Simulation summary

Formula & Symmetry & Case & Functional & Remark & Result \\
\hline
CrMo3FeCoB4 & Pm & - & PBE & - & formation energy -0.41 eV/atom \\
antimony phosphate & P21/m & (010) face, 14.6 Å slab & PBE+D3 & doubtful: it includes the strain energy of another functional's geometry & surface energy 0.39 J/m2 \\